First-principles data

r2SCAN+D3(BJ) run on 6H-SiC (P63mc, hexagonal), P63mc configuration 2 prior to optimization (remark: doubtful: it includes the strain energy of another functional's geometry) finished: total energy with respect to the P3m1 structure = -623.1 meV/atom